Simulation summary

formula & space group & case & functional & result \\
\hline
Sr3Fe2O4Br2 & I4/mmm & on the lattice of Sr3Fe2O4Cl2 & PBEsol & density of states within about 0.4 eV of the Fermi level 0.380 states/eV per atom; spin polarisation near the Fermi level -68.60 %; largest spin moment on one atom 2.826 μB \\
NbNiGe & Pnma & - & PBEsol & density of states within about 0.4 eV of the Fermi level 0.613 states/eV per atom \\
CaAg2Se4 & I41/a & at 3 GPa & PBEsol & density of states within about 0.4 eV of the Fermi level 0.332 states/eV per atom \\
CoMoSe4 & P2/c & - & BEEF-vdW & density of states within about 0.4 eV of the Fermi level 0.632 states/eV per atom \\
ScCoGeC & Pmc2$_1$, no. 26 & - & BEEF-vdW & density of states within about 0.4 eV of the Fermi level 0.581 states/eV per atom \\
Th3P4-type La$_3$Te$_4$ & - & - & HSE12 & density of states within about 0.4 eV of the Fermi level 0.598 states/eV per atom \\
La$_5$YAs$_6$ & C2/m, no. 12 & - & MS-PBEl & density of states within about 0.4 eV of the Fermi level 0.111 states/eV per atom \\
CaMnRuSi$_2$ & I$\bar{4}$m2, no. 119 & ferromagnetic alignment & PBEsol & density of states within about 0.4 eV of the Fermi level 0.518 states/eV per atom; spin polarisation near the Fermi level -8.00 %; largest spin moment on one atom 2.286 μB \\